Formula, Space group, Case, Method, Remark, Computed minimum direct band gap [eV]
InAl2BP4, P3m1, "+1.5% uniaxial strain along [0001], other dimensions held", LDA, doubtful: the gap is so narrow that the bands may be crossed or inverted, 0.140
rhombohedral AgLiCl2 (silver lithium chloride), "R-3m, #166", +1% uniaxial strain along [0001], HSE06@PBE, -, 4.567